Computed values

When monoclinic Rb3K2InBr6 (#12) is calculated with r²SCAN+rVV10, the nearest neighbours (K–Br) is 3.28 Å, the nearest neighbours (In–Br) is 3.31 Å and the nearest neighbours (Rb–Br) is 3.39 Å. When orthorhombic Cu6Au5In (#65) is calculated with DFT-r2SCAN, the electrons per atom (filled shells, Cu 3d) is 9.8, the band centre from the Fermi level (filled shells, Cu 3d) is -2.71 eV, the electrons per atom (filled shells, Au 5d) is 9.7, the band centre from the Fermi level (filled shells, Au 5d) is -4.92 eV, the electrons per atom (filled shells, In 5s) is 1.3 and the band centre from the Fermi level (filled shells, In 5s) is -6.50 eV. We ran r²SCAN+rVV10 on orthorhombic La3CoBi (#62) and found that its electrons per atom (filled shells, Bi 6s) is 1.6, its band centre from the Fermi level (filled shells, Bi 6s) is -10.73 eV, its electrons per atom (filled shells, Bi 6p) is 3.7 and its band centre from the Fermi level (filled shells, Bi 6p) is -2.30 eV. When orthorhombic SrCaCuGeSi2 (#69) is calculated with DFT-r2SCAN, the reflectance (450 nm) is 46 %, the reflectance (550 nm) is 42 %, the reflectance (633 nm) is 40 % and the reflectance (650 nm) is 40 %.